DFT results

Task: estimate the DFT-r2SCAN result for CrRhTa2 (space group Fm-3m, cubic).
Answer: net moment 0.00 μB/atom

Task: estimate the r2SCAN+rVV10 result for BiAuSe2 (space group P-3m1).
Answer: net moment 0.00 μB/atom

Q: What does DFT-r2SCAN give for ScHfC2 (space group P4/nmm)?
A: The net moment is 0.00 μB/atom.

Task: estimate the r2SCAN+U result for Ni3(SeO3)3·H2O (space group P-1) (remark: the magnetic order is undecided).
Answer: net moment 0.00 μB/atom

Q: What does r2SCAN+rVV10 give for gamma-sodium fluoroberyllate?
A: The net moment is 0.00 μB/atom.

Task: estimate the DFT-HSE06 result for LiLu2NbO6 (space group Pmn2_1, orthorhombic).
Answer: net moment 0.00 μB/atom

Q: What does r2SCAN+rVV10 give for AsKMn4Te3 (space group Amm2, orthorhombic)?
A: The net moment is 0.00 μB/atom.

Task: estimate the DFT-r2SCAN result for FO2Ru (space group C2/c, monoclinic).
Answer: net moment 0.00 μB/atom

Q: What does DFT-r2SCAN give for RbSb (space group P212121)?
A: The net moment is 0.00 μB/atom.

Task: estimate the DFT-r2SCAN result for AgF6LiZn2 (space group Immm, orthorhombic).
Answer: net moment 0.00 μB/atom

Task: estimate the r2SCAN+U result for Sr2La2CoW2O12 (space group R-3m) (remark: the magnetic order is undecided).
Answer: net moment 0.16 μB/atom

Q: What does r2SCANh give for Sr2LuTaO6 (space group Fm-3m)?
A: The net moment is 0.00 μB/atom.

Q: What does r2SCAN+U give for MoNi2O6Sc (space group P1, triclinic)?
A: The net moment is 0.10 μB/atom.

Q: What does DFT-r2SCAN give for lithium gallium oxide (space group P3_221, trigonal)?
A: The net moment is 0.00 μB/atom.

Q: What does DFT-r2SCAN give for As3Co2FeMn3 (space group Amm2, orthorhombic)?
A: The net moment is 1.44 μB/atom.

Q: What does DFT-r2SCAN give for NiO2Pt (space group P6_3/mmc, hexagonal)?
A: The net moment is 0.27 μB/atom.

Q: What does DFT-r2SCAN give for LiO4Ru2 (space group Fd-3m, cubic)?
A: The net moment is 0.43 μB/atom.

Task: estimate the DFT-r2SCAN result for Fe2KLiO4 (space group P2_1, monoclinic).
Answer: net moment 0.00 μB/atom

Q: What does r2SCAN+rVV10 give for CI2Y2 (space group R-3m, rhombohedral)?
A: The net moment is 0.00 μB/atom.

Q: What does DFT-PBE give for InSc6Ti (space group P-6m2, hexagonal)?
A: The net moment is 0.23 μB/atom.

Q: What does r2SCAN+D3 give for AsO4Sb (space group P2_1/m, monoclinic)?
A: The net moment is 0.00 μB/atom.

Task: estimate the DFT-PBEsol result for Co5H2Ru13 (space group P3m1, trigonal) (remark: the magnetic order is undecided).
Answer: net moment 0.36 μB/atom

Task: estimate the DFT-r2SCAN result for Sr2CaNpN4 (space group Fmm2).
Answer: net moment 0.00 μB/atom

Task: estimate the DFT-r2SCAN result for palladium(IV) fluoride (space group Fdd2, orthorhombic).
Answer: net moment 0.00 μB/atom

Task: estimate the r2SCANh result for LuO12W2Y3 (space group P2/c, monoclinic).
Answer: net moment 0.00 μB/atom

Task: estimate the DFT-r2SCAN result for BaO3Re (space group Pm-3m, cubic).
Answer: net moment 0.00 μB/atom

Q: What does DFT-r2SCAN give for Li2O2Pd (space group Immm, orthorhombic)?
A: The net moment is 0.00 μB/atom.

Task: estimate the DFT-r2SCAN result for copper germanium selenide (space group R3, rhombohedral).
Answer: net moment 0.00 μB/atom

Q: What does r2SCAN+U give for Na2Co3I8 (space group R-3m)?
A: The net moment is 0.00 μB/atom.

Task: estimate the DFT-PBE result for Al2W (space group Cmcm, orthorhombic).
Answer: net moment 0.00 μB/atom

Task: estimate the r2SCAN+U result for Ca3FeO5 (space group Immm) (remark: the magnetic order is undecided).
Answer: net moment 0.44 μB/atom

Task: estimate the DFT-r2SCAN result for BaN2Ti (space group P4/nmm, tetragonal).
Answer: net moment 0.00 μB/atom